| crystal | space group | method | result | lab value |
|---|---|---|---|---|
| Al4P3As | R3m, No. 160 | DFT (PBEsol) | single-crystal elastic constant C13 44.50 GPa; single-crystal elastic constant C33 159.9 GPa; single-crystal elastic constant C44 38.79 GPa | - |
| CdZnS2 | P3m1, No. 156 | DFT (PBE) | single-crystal elastic constant C13 39.32 GPa; single-crystal elastic constant C33 111.0 GPa; single-crystal elastic constant C44 19.44 GPa; ν_H 0.331; aggregate compressional wave velocity V_P 4.526 km s⁻¹; transverse acoustic velocity v_T in polycrystalline form 2.277 km s⁻¹ | - |
| LiGaS2 | P3m1, No. 156 | DFT-LDA | single-crystal elastic constant C13 26.35 GPa; single-crystal elastic constant C33 72.19 GPa; single-crystal elastic constant C44 13.25 GPa | - |
| Al3SbAs2 | P3m1, No. 156 | DFT (PBEsol) | single-crystal elastic constant C13 34.50 GPa; single-crystal elastic constant C33 126.9 GPa; single-crystal elastic constant C44 30.39 GPa; ν_H 0.270; Vickers hardness predicted by an empirical model 5.256 GPa; aggregate compressional wave velocity V_P 5.321 km s⁻¹ | - |
| Al2AsSb | P-4m2, No. 115 | DFT (PBEsol) | single-crystal elastic constant C13 46.31 GPa; single-crystal elastic constant C33 92.44 GPa; single-crystal elastic constant C44 42.71 GPa | - |
| Sn2NCl | R-3m, No. 166 | DFT-LDA | single-crystal elastic constant C13 63.37 GPa; single-crystal elastic constant C33 159.7 GPa; single-crystal elastic constant C44 28.74 GPa; ν_H 0.360; aggregate compressional wave velocity V_P 3.937 km s⁻¹; transverse acoustic velocity v_T in polycrystalline form 1.841 km s⁻¹ | - |
| ScInO3 | R-3, No. 148 | DFT (PBEsol) | single-crystal elastic constant C13 77.14 GPa; single-crystal elastic constant C33 189.3 GPa; single-crystal elastic constant C44 47.28 GPa; ν_H 0.306; aggregate compressional wave velocity V_P 6.487 km s⁻¹; transverse acoustic velocity v_T in polycrystalline form 3.432 km s⁻¹ | - |
| alpha-HgI2 | - | rVV10 | single-crystal elastic constant C13 14.96 GPa; single-crystal elastic constant C33 20.00 GPa; single-crystal elastic constant C44 6.35 GPa; ν_H 0.364 | Poisson's ratio 0.328 (tetragonal, 293 K, Hill average of single-crystal elastic constants, ultrasonic pulse) |
| YAlP2 | P3m1, No. 156 | DFT (PBE) | single-crystal elastic constant C13 48.01 GPa; single-crystal elastic constant C33 104.4 GPa; single-crystal elastic constant C44 1.04 GPa; ν_H 0.435 | - |
| In2GaAlO6 | P-6m2, No. 187 | DFT (r2SCAN) | single-crystal elastic constant C13 143.1 GPa; single-crystal elastic constant C33 315.5 GPa; single-crystal elastic constant C44 112.0 GPa; ν_H 0.307; aggregate compressional wave velocity V_P 7.174 km s⁻¹; transverse acoustic velocity v_T in polycrystalline form 3.787 km s⁻¹ | - |
| Ag2AlGaS4 | I-4 | DFT (PBEsol) | single-crystal elastic constant C13 63.97 GPa; single-crystal elastic constant C33 87.00 GPa; single-crystal elastic constant C44 26.31 GPa; ν_H 0.367; aggregate compressional wave velocity V_P 4.824 km s⁻¹; transverse acoustic velocity v_T in polycrystalline form 2.212 km s⁻¹ | - |
| TiSiO4 | P-3m1 | DFT (PBEsol) | single-crystal elastic constant C13 90.47 GPa; single-crystal elastic constant C33 215.3 GPa; single-crystal elastic constant C44 20.71 GPa | - |